Simulation summary

We ran r2SCAN on tetragonal EuNiGe3 in I4mm and found that its plasma frequency ω_p is 3.56 eV, its square root of the mean-square Fermi velocity is 4.52 ×10⁵ m/s, its electrical resistivity times electron MFP is 19.5 ×10⁻¹⁶ Ω m², its minimum unscreened plasma frequency is 2.53 eV, its highest plasma frequency ω_p in any direction is 3.97 eV and its ρλ product along the best axis is 16.1 ×10⁻¹⁶ Ω m².